Computed values

According to MACE-MPA-0 (machine-learned potential), Na2LaO6I in R-3 has a second-order elastic constant C44 of 52.62 GPa, a Poisson's ratio ν_H in the Hill approximation of 0.248, a speed of sound (longitudinal, polycrystalline) of 5.377 km s⁻¹, a transverse acoustic velocity v_T in polycrystalline form of 3.114 km s⁻¹ and a Θ_D (elastic) of 424.8 K.
According to MACE-MPA-0 (machine-learned potential), tetragonal La2Rh4NiPdB2 in I4/mmm has an average volume per atom of 15.6 Å3/atom.